Simulation summary

Crystal; Space group; System; Method; Paramagnetic DMFT band gap [eV]; Largest long-lived local moment of the paramagnet along a single axis from dynamical mean-field theory [μ_B]; Largest instantaneous local magnetic moment along one axis from DMFT [μ_B]
monoclinic Th2InFeAsO5; P21/m; j: 0.7, double counting: following, bands: r2scan, kelvin: 600; r2SCAN+DMFT at 600 K with J = 0.7 eV, paramagnetic; 0.0; 1.55; 2.28
CuMnFeO4; P4122; double counting: following, kelvin: 600; r2SCAN+DMFT at 600 K, paramagnetic; 2.7; 4.68; 4.71